Calculated properties

compound, symmetry, functional, remark, net magnetic moment μ [μ_B/atom]
Co2Si, Fm-3m, HSEsol, doubtful, 0.42